First-principles data

Co (space group P63/mmc), cleavage through a sheet of Sb on Co sites in the (0001) plane, 4.78 Sb per nm² or 1 per 4 primitive cells of the plane, neutral cell, cut between atomic planes 1.98 Å apart; r2SCAN on rescaled PBEsol geometries (remark: not checked against measurements); change in the rigid work of separation per Sb atom (from the pure crystal's) -1.71 eV; peak traction (in rigid separation, estimated at PBEsol's peak opening) 25.2 GPa; relative change in the peak traction (from the pure crystal's, estimated at PBEsol's peak opening) -27.5 %